Computed values

[r2SCAN+rVV10] Na₅Sn₂Bi [#123]: polarization-dependent reflectance difference (1550 nm) = 48 points
[r2SCAN+rVV10] RbB₄N₄ [#164]: polarization-dependent reflectance difference (1550 nm) = 46 points